DFT results

| Compound | Space group | System | Method | Remark | Result |
|---|---|---|---|---|---|
| Cu_6 on O-terminated TiN(111), O filling every site of the next N layer | - | unreacted with the surface | r²SCAN+rVV10 | this method missed its lab check; an idealized termination; the flat form isn't level | energy of the heaped or upright form less the flat-lying form -0.94 eV |
| the gas-phase dissociative electron attachment e⁻ + PbBr2 → PbBr⁻ + Br | - | - | B2GP-PLYP-D3(BJ)//ωB97X-D3(BJ) | not checked against measurements | thermodynamic threshold (T = 0 K) 1.68 eV |
| InGaZnO4 | P2/m | Al on Ga's site next to interstitial O, Ga and Zn ordered in rows, charge +1, spin 1/2, about Cs symmetry, nucleus: Ga with 5 O at 1.89 to 2.06 Å, 4.28 Å from the atom with the most spin | hybrid DFT (HSE06) | the isotropic part lacks core polarization | smallest-magnitude principal value of the ⁶⁹Ga hyperfine tensor -0.99 MHz; intermediate-magnitude principal value of the ⁶⁹Ga hyperfine tensor -1.42 MHz; principal value of A(⁶⁹Ga) with the greatest magnitude -1.45 MHz |
| 4H-SiC | - | C-site Al (AlC), 4H polytype, hexagonal (h) C site, charge +1, 2 unpaired electrons, no free-carrier scattering, 1e20 defects/cm³ | r²SCAN + T-matrix and Boltzmann transport | this method missed its lab check on dopants that give free carriers; the defect's scattering is probably a little low; leaves out scattering by the defect's spin or reorientation | 300 K lattice thermal conductivity k⊥c 163 W/m-K; c-axis lattice thermal conductivity κL at 300 K 151 W/m-K |
| SiH₃N(CH₃)₂* on Co/Si-terminated CoSi(100) | - | - | detailed balance with unit sticking on RPBE//rev-vdW-DF2 | the same calculation in rev-vdW-DF2 missed its lab check on binding energies; some starts fell apart, so it may be short-lived | log10 k_des(200 °C) in s⁻¹ 10.5; log10 k_des(300 °C) in s⁻¹ 11.8; log10 k_des(400 °C) in s⁻¹ 12.7 |
| amorphous Si3N4 | - | reaction Si-N + NH3 → Si-NH2 + H-N of one molecule with one Si-N bond, lowest found in a search over such bonds | r²SCAN on r²SCAN+rVV10 geometries | the same calculation in r2SCAN+rVV10 missed its lab check on reaction energies; a learned potential made the glass; the attacked bond doesn't fully break | ΔrE relative to the infinitely separated molecule and glass, negative if exoergic 0.05 eV |
| shorted metal-ferroelectric-metal structure of Pca2_1 Hf₀.₅Zr₀.₅O₂(001) with Ti-terminated TiN(111) as top and bottom electrodes | - | 8 cation planes thick, ordered alloy, rock-salt TiN strained to fit the film, abrupt single-domain model, polarization counted from cubic fluorite, with 1 O added for each outermost cation at its top interface | TASK on r²SCAN+rVV10 geometries | not checked against measurements; a band edge is near the Fermi level in r2SCAN+rVV10, so carriers may spill into the film; such voltages were far off in lab checks, mostly with the wrong sign | Vbi at D = 0 (top electron barrier minus bottom) 0.28 V |
| B20-type RhGe | - | r2SCAN structure | r²SCAN + Boltzmann transport with a constant relaxation time | this method missed its lab check on Hall coefficients for a constant mean free path; the mean Hall coefficient's sign depends on the scattering that is assumed | weak-field ordinary Hall coefficient at 295 K 13.8 ×10⁻¹⁰ m³/C |
| clean NiSi(010) (Pnma setting, b the shortest axis) | - | surface Ni atom (bonded to 4 Si, and to 2 C of the adsorbate; 0.3 Å above the adsorbate-free surface's top heavy atom) beside intact adsorbed thiophene, coverage 0.89 per nm² | r²SCAN ΔSCF on r²SCAN+rVV10 geometries | its lab check passed, but had no case like this; the thin slab distorts; the surface is metastable, as it has a lower form | Ni 2p3/2 binding energy shift relative to the substrate peak -0.51 eV; Ni 2p3/2 initial-state shift vs. the substrate line -0.56 eV; core-hole screening contribution to the Ni 2p3/2 BE shift relative to the substrate signal 0.05 eV |
| CHCHCHCCH* dissociation to CHCHCH* + CHC* on RuAl(100)-Al | - | - | RPBE//rev-vdW-DF2 | - | activation energy from the adsorbed reactant 1.36 eV |
| MoOBr₄ | P1̄, triclinic | - | rev-vdW-DF2 | has imaginary modes | top of the phonon spectrum, neglecting LO/TO splitting 987 cm⁻¹; zero-point vibrational energy (ZPVE) 0.033 eV/atom; phonon entropy at 298 K per mole of formula units 240.6 J/(mol K) |
| aqueous conversion of [Al(NO3)(OH)(H2O)4]⁺ (octahedral, singlet, ligand bound by 1 O) to [Al(NO3)(OH)(H2O)3]⁺ (octahedral, singlet, ligand bound by 2 O) | - | balanced by liquid water; ligand, in any protonation state: nitrate | LC-ωPBE-D3(BJ)/SMD//B3LYP-D4 with no outer waters | not checked against measurements | standard Gibbs free energy change at 25 °C 6.4 kJ mol⁻¹ |
| gas-phase dissociative electron attachment e⁻ + Mo(EtCp)2H2 → Mo(EtCp)H2⁻ + EtCp | - | - | B2GP-PLYP-D3(BJ)//ωB97X-D3(BJ) | not checked against measurements; the double hybrid and the other functionals disagree; a ground state's spin is unsure | thermodynamic threshold (T = 0 K) 4.52 eV |
| low-cristobalite SiO₂(101) with 4.9 single silanol groups per square nanometre | - | reaction O-SiH(NMe2)2* + H2O → O-SiH(NMe2)(OH)* + HNMe2 (co-reactant's ligand exchange; following O-H* + SiH(NMe2)3 → O-SiH(NMe2)2* + HNMe2; the grafted Si is bonded to one O of the surface), 1.63 nm² cell | r²SCAN+rVV10 | - | lower bound on ν_imag at the transition state 93 cm⁻¹ |
| wurtzite GaN co-doped with Mg (8.33% of cation sites) and Zr (8.33% of cation sites) | - | (0001) film at -2% biaxial strain, one quasi-random Ga40Mg4Zr4N48 cell | DFT-PBEsol | the same calculation in r2SCAN+rVV10 missed its lab check | electronic dielectric constant in the basal plane 5.98; ε∞,∥ 6.31 |
| reaction Ni(CO)₂(OH₂)(g) → Ni(CO)₂(g) + H₂O(g) | - | - | ωB97M-V//ωB97X-D3(BJ) | not checked against measurements | D_0 0.49 eV |